First-principles data

Formula, Theory, Result
P-3m1 NiTe2(0001) on F-43m SiC(110), r2SCAN+rVV10, minimum interfacial distance 2.25 Å; interface dipole potential step ΔV -0.420 eV
"YP(100)/Rb2HgO2(001) stack, fit 2", r2SCAN+rVV10, minimum interfacial distance 3.55 Å; interface dipole potential step ΔV 1.23 eV
Ag(111)/NdAlO3(11-20) stack, r2SCAN+rVV10, minimum interfacial distance 2.33 Å; interface dipole potential step ΔV 0.547 eV
I4/mmm NbPd3(001) on C2/m Gd3BiO3(100), r2SCAN+rVV10, minimum interfacial distance 2.00 Å; interface dipole potential step ΔV 1.99 eV
P63/mmc Ru(10-10) on Pm-3m SrZrO3(100), r2SCAN+rVV10, minimum interfacial distance 2.07 Å; interface dipole potential step ΔV 1.49 eV
I41/a ZrGeO4(001) on P41212 SiO2(001), r2SCAN+rVV10, minimum interfacial distance 1.66 Å; interface dipole potential step ΔV -1.84 eV
Ta(110)/BaO(100) stack, r2SCAN+rVV10, minimum interfacial distance 2.00 Å; interface dipole potential step ΔV 4.02 eV
"RhTe(10-10)/Si(110) stack, fit 2", r2SCAN+rVV10, minimum interfacial distance 2.35 Å; interface dipole potential step ΔV -0.280 eV
NbSb2(001)/Cu2GeS3(010) stack, r2SCAN+rVV10, minimum interfacial distance 2.48 Å; interface dipole potential step ΔV -1.10 eV
AuSn(10-11)/SiC2N4(100) stack, r2SCAN+rVV10, minimum interfacial distance 2.10 Å
NiSb(10-10)/tetragonal ZrO2(001) stack, r2SCAN+rVV10, minimum interfacial distance 2.34 Å; interface dipole potential step ΔV 0.125 eV
Pnma SrRuO3(010) on Pnma SrSnO3(010), r2SCAN+rVV10, minimum interfacial distance 1.98 Å; interface dipole potential step ΔV 2.53 eV
P4/mmm MnPt(110) on P-4m2 InGaSb2(100) [zincblende (110)], r2SCAN+rVV10, minimum interfacial distance 2.59 Å; interface dipole potential step ΔV 0.490 eV
δ-NbN(100)/Rb2O(100) stack, r2SCAN+rVV10, minimum interfacial distance 3.13 Å; interface dipole potential step ΔV 1.69 eV
"TaSe3(001)/tetragonal HfO2(100) stack, fit 3", r2SCAN+rVV10, minimum interfacial distance 2.97 Å; interface dipole potential step ΔV 0.0651 eV
Fm-3m Fe3Al(111) on Fm-3m SrF2(111), r2SCAN+rVV10, minimum interfacial distance 2.01 Å; interface dipole potential step ΔV 1.23 eV
HfGe2(001)/Nb2O5(100) stack, r2SCAN+rVV10, minimum interfacial distance 2.00 Å; interface dipole potential step ΔV -0.762 eV
Zr5Ge3(0001)/La2GeI2(0001) stack, r2SCAN+rVV10, minimum interfacial distance 3.11 Å; interface dipole potential step ΔV -1.58 eV
Au(110)/SeO2(100) stack, r2SCAN+rVV10, minimum interfacial distance 2.36 Å; interface dipole potential step ΔV -1.17 eV
Ca(100)/BaO(100) stack, r2SCAN+rVV10, minimum interfacial distance 2.28 Å; interface dipole potential step ΔV 1.96 eV
Nb(110)/Y2SiO5(20-1) stack, r2SCAN+rVV10, minimum interfacial distance 2.05 Å; interface dipole potential step ΔV 1.80 eV
Au(110)/KBiS2(10-14) stack, r2SCAN+rVV10, minimum interfacial distance 2.44 Å; interface dipole potential step ΔV 1.87 eV
Pm-3m Sr3BiN(110) on P3221 SiO2(10-10), r2SCAN+rVV10, minimum interfacial distance 2.29 Å
"TiGe2(010)/FeGa3(111) stack, fit 2", r2SCAN+rVV10, minimum interfacial distance 2.38 Å; interface dipole potential step ΔV 0.297 eV
Ti2InN(0001)/BAs(110) stack, r2SCAN+rVV10, minimum interfacial distance 2.16 Å; interface dipole potential step ΔV 0.0547 eV
"Pd4Se(100)/InGaN2(010) [wurtzite (10-10)] stack, fit 2", r2SCAN+rVV10, minimum interfacial distance 2.04 Å; interface dipole potential step ΔV -0.0239 eV
Cmcm TiSi2(010) on Ia-3d Gd3Ga5O12(110), r2SCAN+rVV10, minimum interfacial distance 1.78 Å; interface dipole potential step ΔV 1.89 eV
TiGa3(001)/WS2(0001) stack, r2SCAN+rVV10, minimum interfacial distance 2.51 Å; interface dipole potential step ΔV -0.252 eV
ScNi2(110)/AlTaO4(010) stack, r2SCAN+rVV10, minimum interfacial distance 1.91 Å; interface dipole potential step ΔV 0.756 eV
Pt(110)/ZnV2O6(001) stack, r2SCAN+rVV10, minimum interfacial distance 2.02 Å; interface dipole potential step ΔV 0.302 eV
Al(111)/Bi2Te3(0001) stack, r2SCAN+rVV10, minimum interfacial distance 2.86 Å
Er(0001)/Ba4Ta2O9(0001) stack, r2SCAN+rVV10, minimum interfacial distance 2.19 Å